Crystal; Space group; System; Functional; Remark; Result; measured
Zn16Si16Sb31N; C2; (20-1) surface; r²SCAN; may be polar; specific surface energy 0.69 J/m2; -
(NS2)(AsF6); C2/m; -; HISS; -; "computed E_g (HISS) 3.61 eV; computed smallest vertical gap relative to the band gap E_g, both from HISS 0.01 eV"; -
ScTi2N (scandium titanium nitride); Cmmm, orthorhombic; C interstitial; r²SCAN; -; "binding energy of a single interstitial C atom 0.81 eV; change in cell volume induced by one extra carbon atom 6.1 Å3; change in total magnetization of the cell upon insertion of one C atom 0.00 μB"; -
Mn5FeCo6 intermetallic; Cmmm, orthorhombic; (110) surface; r²SCAN; -; specific surface energy 2.46 J/m2; -
Cs3BP2 (11-1) surface; C2/c, monoclinic; -; band alignment (HSE06, as a correction to r2SCAN+rVV10); about 0.7 eV more on a face of like energy; energy difference E_C − E(H⁺/H₂) at pH 7 (HSE06, vacuum scale) 3.48 eV; -
ZrAuIn intermetallic; F-43m, cubic; -; r2SCAN+rVV10; -; magnetic moment per atom 0.00 μB/atom; -
CdIn2S4 (cadmium indium sulfide); Fd-3m, cubic; -; r2SCAN+rVV10; -; magnetic moment per atom 0.00 μB/atom; -
KNi2Ge2 (potassium nickel germanide); I4/mmm, tetragonal; -; r²SCAN; -; "modulus of elasticity in shear 9 GPa; Young's modulus (Y) 26 GPa"; -
Zr8CO3; C2/m; (110) surface; GGA-PBEsol; -; specific surface energy 1.68 J/m2; -
AuZr15O32; I-42m; -; HSE; -; computed electronic band gap 1.99 eV; -
WZ InAs; -; -; r2SCANh; -; ΔE_f -0.41 eV/atom; InAs (F-43m): formation enthalpy -58.6 kJ/mol (298 K)
AlTi2V2N3 (aluminum titanium vanadium nitride); P63/mmc, hexagonal; (10-12) surface; r²SCAN; -; specific surface energy 1.97 J/m2; -
KBa2Nb3O9; P-3m1; -; r²SCAN; -; "modulus of elasticity in shear 110 GPa; Young's modulus (Y) 276 GPa"; -
TiNb5C4; C2/m; -; r²SCAN; -; volume per atom 13.0 A^3/atom; -
Li2PtIn intermetallic; F-43m, cubic; -; r²SCAN; -; ΔE_f -0.63 eV/atom; -
LuGa31O48 (lutetium gallium oxide); R3, rhombohedral; -; B3LYP; -; computed electronic band gap 4.62 eV; -
Os7B3 (osmium boride); P63mc, hexagonal; -; r²SCAN; -; volume per atom 11.7 A^3/atom; -
Na2BaGeO4; P213, cubic; -; HSE; -; "computed E_g (direct) 4.74 eV; computed band gap with SOC 4.72 eV; density ρ 4.14 g/cm³; energy above the convex hull of competing phases 93 meV/atom"; -
Cd2Ta2O7; Fd-3m; interstitial H; derived from HSE06, and from a hydrogen-like model (on r2SCAN's band mass), and from the study of a defect (r2SCAN, against HSE06's band edges); -; formation energy of H⁺ with the Fermi level at the H donor level 1.38 eV; -
CaHf15Ge16 (calcium hafnium germanide); Cm, monoclinic; -; r²SCAN; -; volume per atom 18.4 A^3/atom; -
Na3MoN3 (sodium molybdenum nitride); Cc, monoclinic; -; r²SCAN; -; bulk modulus B 58 GPa; -
Ag16Mg8Ge7O28(CO4); I-4, tetragonal; (112) surface; r²SCAN; -; specific surface energy 0.89 J/m2; -
Ba2NiZr3F20; P1; -; HSE; -; computed E_g (direct) 3.83 eV; -
Sr3Al2O6 (strontium aluminum oxide); R-3, rhombohedral; -; r²SCAN; -; bulk modulus B 104 GPa; -